## clean (111) surface of copper, surface Cu atom (bonded to 9 Cu, and to F of the adsorbate; 0.1 Å above the adsorbate-free surface's top heavy atom; one of 2 alike) beside intact adsorbed AlF3, coverage 1.14 per nm²
r2SCAN ΔSCF on r2SCAN+rVV10 geometries results
remark: its lab check passed, but had no case like this
binding energy of the Cu 2p3/2 photoemission line (zero at the Fermi level, calibrated using one measured line): 932.49 eV
XPS chemical shift of Cu 2p3/2 from the substrate component: -0.31 eV
Cu 2p3/2 BE shift from the substrate line (initial-state part only): -0.35 eV
final-state (screening) contribution to the Cu 2p3/2 binding energy shift from the substrate line: 0.04 eV